Computed values

According to rev-vdW-DF2//r2SCAN+rVV10, the etch step (*O)3SiF + H(g) → (*O)2SiHF + *O• (H• breaking the Si-O back bond, from the Si side) on α-cristobalite SiO2(101) with 4.9 F per nm² (1.63 nm² cell) (remark: not checked against measurements) has an E_ads = E(surface + reactant) − E(surface) − E(reactant) of -0.05 eV and a ΔE (separated reactants → product) of 1.57 eV.

According to r2SCAN with HSE06 band edges, interstitial C in zinc-blende ZnSe (F-43m) (remark: a lower state may be missing; such peaks were too low in GaN) has a peak photon energy emitted if electron capture by the +1 charge state is radiative of 1.00 eV.